Calculated properties

When the (001) facet of B1 ScAs (10.8 Å thin film) is calculated with DFT (LDA), the DOS within ~0.2 eV of E$_F$ is 0.128 states/eV per atom.

We ran HISS on the (110) facet of NiMo$_2$W$_3$ (Amm2) (7.8 Å thin film) and found that its DOS within ~0.2 eV of E$_F$ is 0.574 states/eV per atom.